hybrid DFT (HSE06) predicts that Sr3Au2Mg2P4 [P-3m1] has an elastic stiffness coefficient c44 of 38.95 GPa, a Poisson's ratio (Hill) of 0.228, a polycrystalline P-wave velocity of 4.745 km s⁻¹, a polycrystalline shear wave velocity of 2.817 km s⁻¹ and an elastic Debye temperature θD of 325.8 K.

PET-OMAD-S (machine-learned potential) gives rhombohedral BaRhSi2 [No. 166] an elastic stiffness coefficient c44 of 46.89 GPa, a Poisson's ratio (Hill) of 0.314, a polycrystalline P-wave velocity of 4.736 km s⁻¹, a polycrystalline shear wave velocity of 2.466 km s⁻¹ and an elastic Debye temperature θD of 296.8 K.

PET-MAD-S 1.6 (machine-learned potential) predicts that rhombohedral YAsO3 [No. 160] has an elastic stiffness coefficient c44 of 19.65 GPa, a Poisson's ratio (Hill) of 0.366, a polycrystalline P-wave velocity of 5.085 km s⁻¹, a polycrystalline shear wave velocity of 2.337 km s⁻¹ and an elastic Debye temperature θD of 302.4 K.

DFT-PBEsol gives cubic BaY2O4 [No. 227] an elastic stiffness coefficient c44 of 47.88 GPa, a Poisson's ratio (Hill) of 0.363, a polycrystalline P-wave velocity of 5.504 km s⁻¹, a polycrystalline shear wave velocity of 2.554 km s⁻¹ and an elastic Debye temperature θD of 331.4 K.

PET-OMAD-S (machine-learned potential) predicts that tetragonal In2BP3 [No. 119] has an elastic stiffness coefficient c44 of 40.83 GPa, a Poisson's ratio (Hill) of 0.309, a hardness (Vickers, empirical estimate) of 5.635 GPa, a polycrystalline P-wave velocity of 5.413 km s⁻¹, a polycrystalline shear wave velocity of 2.845 km s⁻¹ and an elastic Debye temperature θD of 348.9 K.

PET-OMAD-S (machine-learned potential) gives Hf2TaC2 [R-3m] an elastic stiffness coefficient c44 of 119.6 GPa, a Poisson's ratio (Hill) of 0.237, a polycrystalline P-wave velocity of 5.137 km s⁻¹, a polycrystalline shear wave velocity of 3.017 km s⁻¹ and an elastic Debye temperature θD of 414.5 K.

PET-OMAD-S (machine-learned potential) predicts that hexagonal ZrPtIn [No. 194] has an elastic stiffness coefficient c44 of 36.90 GPa, a Poisson's ratio (Hill) of 0.383, a polycrystalline P-wave velocity of 4.019 km s⁻¹, a polycrystalline shear wave velocity of 1.751 km s⁻¹ and an elastic Debye temperature θD of 221.0 K.

HISS gives hexagonal RbIBr2 [No. 194] an elastic stiffness coefficient c44 of 0.25 GPa.